First-principles data

When Sr2HfPbO6 (P4/mmm) is calculated with PBE (remark: doubtful), the hole effective mass (harmonic mean over directions) is 1.358 m₀.
When TaNbV2O10 (Amm2) (+3% biaxial strain in the (001) plane) is calculated with PBE (remark: doubtful), the hole effective mass (harmonic mean over directions) is 2.575 m₀.
When Sn3GeSi2N8 (Pm) ((001) in-plane biaxial strain of -1.2%) is calculated with PBE+D3 (remark: doubtful), the hole effective mass (harmonic mean over directions) is 1.807 m₀.
We ran PBE+D4 on AuCu2I3 (P3m1) (ε_[11-20] = -2.4%, uniaxial) and found that its hole effective mass (harmonic mean over directions) is 0.332 m₀, its energy relative to the unstrained structure is 1.445 meV per atom and its uniaxial normal stress (compression negative) is -0.676 GPa.
We ran r2SCAN on SrCaHf2O6 (P4/mmm) (remark: doubtful) and found that its hole effective mass (harmonic mean over directions) is 1.306 m₀.
We ran AM05 on Zn2SSe (P3m1) ((0001) in-plane biaxial strain of +2%) and found that its hole effective mass (harmonic mean over directions) is 0.360 m₀.
We ran r2SCAN+rVV10 on PbCdSe2 (Cm) and found that its hole effective mass (harmonic mean over directions) is 0.734 m₀.
When KScTi2O6 (Amm2) is calculated with r2SCAN, the hole effective mass (harmonic mean over directions) is 1.690 m₀.
When KYTi2O6 (P4/mmm) (in the unit cell of KYSn2O6) is calculated with PBE, the hole effective mass (harmonic mean over directions) is 1.564 m₀.
When KLiBi2O6 (R3) is calculated with PBEsol+D3(BJ) (remark: doubtful), the hole effective mass (harmonic mean over directions) is 2.897 m₀.
When ZrSn3S8 (R-3m) is calculated with r2SCAN, the hole effective mass (harmonic mean over directions) is 0.946 m₀.
When GeSn5N8 (F-43m) (+3% uniaxial strain along [001], other dimensions held) is calculated with SCAN (remark: doubtful), the hole effective mass (harmonic mean over directions) is 0.768 m₀.